[PET-MAD corrected by r2SCAN, by classical dynamics at 300 K] Ta2B in I4/m, temperature: 1500: coefficient of linear thermal expansion (CLTE) at 300 K from MD simulations using a DFT-corrected machine-learning potential = 5.8 ppm/K